Calculated properties

At the PET-MAD-S 1.6 (machine-learned potential) level, RaCaScSbO₆ (space group F4̄3m) (remark: doubtful: the cell and its end members may not have kept one structure) shows a Ra₂ScSbO₆–Ca₂ScSbO₆ mixing energy (Fm3̄m endmembers as reference) of 23.46 meV per atom.